Computed values

| formula | case | method | remark | result |
|---|---|---|---|---|
| gas-phase abstraction pathway from MoO₂F₂ + SiH₃ to MoO₂F + SiH₃F | - | ωB97M-V//ωB97X-D3(BJ) | this method missed its lab check on transition metals' reaction enthalpies | enthalpy change of the reaction at 298 K -91.1 kJ mol⁻¹; ΔG_rxn (100 °C, 1 bar) -96.9 kJ mol⁻¹; ΔG_rxn (200 °C, 1 bar) -98.1 kJ mol⁻¹; ΔG_rxn (300 °C, 1 bar) -99.2 kJ mol⁻¹; ΔG_rxn (400 °C, 1 bar) -100.2 kJ mol⁻¹ |
| gas-phase reaction Hf(NHMe)4 → HfH(NHMe)3 + HN=CH2 | - | r2SCAN-D4//PBE0-D3(BJ) | not checked against measurements | reaction enthalpy ΔHr at T = 298 K 209.7 kJ mol⁻¹ |
| gas-phase reaction CH3CH2OH + SiH(OSiH3)3 → H2 + Si(OSiH3)3(OCH2CH3) | second reactant: a molecular model of a hydride; surface modeled: silica | PBE0-D3(BJ)//ωB97X-D3(BJ) | not checked against measurements | enthalpy change of the reaction at 298 K -106.6 kJ mol⁻¹ |
| gas-phase reaction Y(OEt)3 → Y(OH)(OEt)2 + C2H4 | - | CCSD(T)//PBE0-D3(BJ) | not checked against measurements | reaction enthalpy ΔHr at T = 298 K 53.5 kJ mol⁻¹ |
| gas-phase reaction HfCl4 + SiH(OSiH3)3 → Hf(Si(OSiH3)3)Cl3 + HCl | second reactant: a molecular model of a hydride; surface modeled: silica | r2SCAN-D4//ωB97X-D3(BJ) | not checked against measurements; the new group bends back onto the metal, which a surface may not allow | enthalpy change of the reaction at 298 K 223.1 kJ mol⁻¹ |
| gas-phase reaction V(OEt)4 → V(OH)(OEt)3 + C2H4 | - | ωB97M-V//PBE0-D3(BJ) | not checked against measurements | reaction enthalpy ΔHr at T = 298 K 65.6 kJ mol⁻¹; Gibbs energy change on reaction at 298 K and 1 bar 16 kJ mol⁻¹; Gibbs energy change on reaction at 500 K and 1 bar -19 kJ mol⁻¹; Gibbs energy change on reaction at 700 K and 1 bar -55 kJ mol⁻¹ |
| the gas-phase ligand exchange SiH3N(CH3)2 + Al(C2H5)3 → SiH3CH2CH3 + Al(N(CH3)2)(C2H5)2 | - | PBE0-D3(BJ)//ωB97X-D3(BJ) | not checked against measurements | enthalpy change of the reaction at 298 K -52.8 kJ mol⁻¹ |
| gas-phase reaction Ir(acac)(CO)2 → Ir(acac)(CO) + CO | acac: acetylacetonate | rev-vdW-DF2//PBE0-D3(BJ) | not checked against measurements | reaction enthalpy ΔrH at T = 298 K 294.5 kJ mol⁻¹ |
| gas-phase reaction Al(CH3)2Cp → Al(CH2)Cp + CH4 | - | rev-vdW-DF2//PBE0-D3(BJ) | not checked against measurements | reaction enthalpy ΔrH at T = 298 K 212.0 kJ mol⁻¹ |
| the gas-phase reaction SiMe3(OEt) + HF → SiMe3F + EtOH | - | CCSD(T)//PBE0-D3(BJ) | not checked against measurements | reaction enthalpy ΔHr at T = 298 K -42.1 kJ mol⁻¹ |
| gas-phase reaction Si(CH3)3(OC(CH3)(CHC(CH3)(O))) → Si(CH3)3(OH) + CH3C(O)CHCCH2 | - | r2SCAN-D4//PBE0-D3(BJ) | not checked against measurements | reaction enthalpy ΔrH at T = 298 K 129.5 kJ mol⁻¹ |
| gas-phase reaction Ti(N(CH3)2)4 → Ti(CH3NCH2)(N(CH3)2)2 + HN(CH3)2 | - | ωB97M-V//PBE0-D3(BJ) | not checked against measurements | reaction enthalpy ΔrH at T = 298 K 198.9 kJ mol⁻¹ |